Task: estimate the PBEsol result for BaLaNi2S6 (Fm-3m) (on the lattice of CaLaNi2S6).
Answer: mean distance to the nearest neighbour 2.422 Å and mean distance from the Ba site to its 12 nearest neighbours 3.164 Å

Task: estimate the PBEsol result for InGa2Al3As6 (Pm) (under +1.5% shear between [010] and [001]).
Answer: mean distance to the nearest neighbour 2.469 Å, shortest distance from In to its first shell of neighbours 2.576 Å and longest distance from In to its first shell of neighbours 2.607 Å

Task: estimate the PBEsol result for NbZrC2 (P4/mmm) (keeping the HfZrC2 lattice).
Answer: mean distance to the nearest neighbour 2.319 Å and mean distance from the Nb site to its 6 nearest neighbours 2.319 Å

Task: estimate the PBEsol result for Al2AsP (R3m) (+1.5% (11-20) biaxial strain, out-of-plane dimension fixed).
Answer: mean distance to the nearest neighbour 2.421 Å, shortest distance from P to its first shell of neighbours 2.398 Å and longest distance from P to its first shell of neighbours 2.428 Å

Task: estimate the PBE result for Ru2CTe (Pmn21) (+1.6% biaxial strain in the (001) plane, other dimensions held).
Answer: mean distance to the nearest neighbour 2.170 Å, shortest distance from Te to its first shell of neighbours 2.680 Å and longest distance from Te to its first shell of neighbours 3.093 Å

Task: estimate the PBE result for PbCd2SSe2 (P-3m1) (+3.6% (0001) biaxial strain, out-of-plane dimension fixed).
Answer: mean distance to the nearest neighbour 2.942 Å, shortest distance from S to its first shell of neighbours 2.891 Å and longest distance from S to its first shell of neighbours 2.891 Å

Task: estimate the PBE result for MnP-type iron monophosphide (-3% (010) biaxial strain, out-of-plane dimension fixed).
Answer: mean distance to the nearest neighbour 2.184 Å, shortest distance from P to its first shell of neighbours 2.184 Å and longest distance from P to its first shell of neighbours 2.537 Å

Task: estimate the PBE result for In2Ga3AlN6 (Cm) (+2.4% biaxial strain in the (100) plane, other dimensions held).
Answer: mean distance to the nearest neighbour 2.007 Å, shortest distance from N to its first shell of neighbours 1.956 Å and longest distance from N to its first shell of neighbours 2.226 Å

Task: estimate the PBEsol result for hexagonal delafossite copper scandium oxide (-3% (0001) biaxial strain, out-of-plane dimension fixed).
Answer: mean distance to the nearest neighbour 1.864 Å, shortest distance from Sc to its first shell of neighbours 2.066 Å and longest distance from Sc to its first shell of neighbours 2.066 Å

Q: What does PBEsol give for HfSn3S6Se2 (Cm) (keeping the TiSn3S6Se2 lattice)?
A: The mean distance to the nearest neighbour is 2.561 Å and the mean distance from the Hf site to its 6 nearest neighbours is 2.561 Å.

Q: What does PBE give for RuGa (Pm-3m) (keeping the CoGa lattice)?
A: The mean distance to the nearest neighbour is 2.497 Å and the mean distance from the Ru site to its 8 nearest neighbours is 2.497 Å.

Task: estimate the PBEsol result for Hf3Ti2Ga3 (P63/mcm) (+1.6% (0001) biaxial strain, out-of-plane dimension fixed).
Answer: mean distance to the nearest neighbour 2.742 Å, shortest distance from Hf to its first shell of neighbours 2.758 Å and longest distance from Hf to its first shell of neighbours 3.345 Å

Q: What does PBE give for PbCo2CO (Fmmm) (keeping the BaCo2CO lattice)?
A: The mean distance to the nearest neighbour is 2.067 Å and the mean distance from the Pb site to its 16 nearest neighbours is 3.271 Å.

Q: What does PBEsol give for W2IrCo5 (Amm2) (keeping the Ta2IrCo5 lattice)?
A: The mean distance to the nearest neighbour is 2.527 Å and the mean distance from the W site to its 12 nearest neighbours is 2.595 Å.

Q: What does r2SCAN give for PdCuAuSn (Pmm2) (-3.6% (100) biaxial strain, out-of-plane dimension fixed)?
A: The mean distance to the nearest neighbour is 2.683 Å, the shortest distance from Pd to its first shell of neighbours is 2.673 Å and the longest distance from Pd to its first shell of neighbours is 2.897 Å.

Task: estimate the PBEsol result for AgCuAl (P3m1) (under +2.25% shear between [1-100] and [11-20]).
Answer: mean distance to the nearest neighbour 2.590 Å, shortest distance from Cu to its first shell of neighbours 2.528 Å and longest distance from Cu to its first shell of neighbours 2.835 Å

Q: What does PBE give for CdSnO3 (cadmium metastannate) (C2/m) (-3% (010) biaxial strain, out-of-plane dimension fixed)?
A: The mean distance to the nearest neighbour is 2.045 Å, the shortest distance from Cd to its first shell of neighbours is 2.129 Å and the longest distance from Cd to its first shell of neighbours is 2.191 Å.

Task: estimate the PBEsol result for Mn2ZrTiO6 (R3) (+3.6% (0001) biaxial strain, out-of-plane dimension fixed) (remark: not the ground state).
Answer: mean distance to the nearest neighbour 2.017 Å, shortest distance from Ti to its first shell of neighbours 1.914 Å and longest distance from Ti to its first shell of neighbours 2.122 Å

Task: estimate the PBEsol result for tetrataenite (NiFe) (+2.4% (001) biaxial strain, out-of-plane dimension fixed).
Answer: mean distance to the nearest neighbour 2.520 Å, shortest distance from Ni to its first shell of neighbours 2.520 Å and longest distance from Ni to its first shell of neighbours 2.535 Å

Q: What does PBEsol give for PtNi5Ge2Si4 (Pm) (+3% biaxial strain in the (010) plane, other dimensions held)?
A: The mean distance to the nearest neighbour is 2.395 Å, the shortest distance from Si to its first shell of neighbours is 2.336 Å and the longest distance from Si to its first shell of neighbours is 2.842 Å.

Task: estimate the PBE+D3(BJ) result for K2CaH2Cl2 (P4/mmm) (keeping the K2CaH2Br2 lattice).
Answer: mean distance to the nearest neighbour 2.647 Å and mean distance from the Cl site to its first shell of neighbours 2.719 Å

Q: What does PBEsol give for Ti2MoGeSi5 (Cm) (keeping the MoW2GeSi5 lattice)?
A: The mean distance to the nearest neighbour is 2.594 Å and the mean distance from the Ti site to its 10 nearest neighbours is 2.631 Å.

Q: What does PBE give for rhombohedral KNbO3 (R3m) (+1% uniaxial strain along [11-20], other dimensions held)?
A: The mean distance to the nearest neighbour is 2.067 Å, the shortest distance from Nb to its first shell of neighbours is 1.888 Å and the longest distance from Nb to its first shell of neighbours is 1.897 Å.

Task: estimate the PBEsol result for MgZn3S2Se2 (P3m1) (uniaxial [1-100] strain of +3%, laterally clamped).
Answer: mean distance to the nearest neighbour 2.410 Å, shortest distance from S to its first shell of neighbours 2.340 Å and longest distance from S to its first shell of neighbours 2.468 Å

Q: What does r2SCAN give for rutile tantalum dioxide?
A: The mean distance to the nearest neighbour is 1.999 Å, the lattice constant a is 4.968 Å and the lattice constant c is 2.846 Å.
When it is measured, a = 4.709, c = 3.065 Å (tetragonal).

Task: estimate the PBEsol result for WTeMoO9 (P3m1) (under +1.5% shear between [0001] and [1-100]).
Answer: mean distance to the nearest neighbour 1.863 Å, shortest distance from W to its first shell of neighbours 1.864 Å and longest distance from W to its first shell of neighbours 1.954 Å

Task: estimate the r2SCAN result for Ge2Si5C5 (Cm) (at 12 GPa).
Answer: mean distance to the nearest neighbour 1.798 Å

Q: What does PBE give for PtCu (Cmmm) (keeping the NiCu lattice)?
A: The mean distance to the nearest neighbour is 2.458 Å and the mean distance from the Pt site to its 14 nearest neighbours is 2.622 Å.

Task: estimate the PBE result for CsK3Hg4Sb4 (P2/m) (uniaxial [100] strain of +4.5%, laterally clamped).
Answer: mean distance to the nearest neighbour 3.231 Å, shortest distance from Hg to its first shell of neighbours 2.882 Å and longest distance from Hg to its first shell of neighbours 2.924 Å

Task: estimate the PBE+D3(BJ) result for Zn2PCl (P3m1) (+3% biaxial strain in the (0001) plane, other dimensions held).
Answer: mean distance to the nearest neighbour 2.373 Å, shortest distance from Zn to its first shell of neighbours 2.264 Å and longest distance from Zn to its first shell of neighbours 2.601 Å

Q: What does rev-vdW-DF2 give for SnCdSSe (Pm) (on the lattice of SnGeSSe)?
A: The mean distance to the nearest neighbour is 2.675 Å and the mean distance from the Cd site to its 3 nearest neighbours is 2.681 Å.

Task: estimate the PBE result for Zr4C3N (R-3m) (+1.6% biaxial strain in the (10-10) plane, other dimensions held).
Answer: mean distance to the nearest neighbour 2.331 Å, shortest distance from Zr to its first shell of neighbours 2.308 Å and longest distance from Zr to its first shell of neighbours 2.419 Å